DFT results

| Formula | Case | Method | Remark | Mean absolute ⁶⁷Zn NQCC (C_Q) over all Zn nuclei [MHz] | Magnitude of the ⁶⁷Zn quadrupole coupling constant C_Q averaged over the 21 atoms with 4 O nearest neighbors [MHz] |
|---|---|---|---|---|---|
| amorphous InGaZnO4 | 24 Zn atoms, no defects, quench #2 | LAK on r²SCAN geometries | such values missed their lab check; a learned potential made the glass | 23.9 | 25.3 |